DFT results

Sr2La2Ag2SeS5 [Cm] by HSE06 (remark: doubtful: it includes the strain energy of another functional's geometry) -> mixing enthalpy with respect to C2/m SrLaAgSe3 and C2/m SrLaAgS3 10.88 meV/atom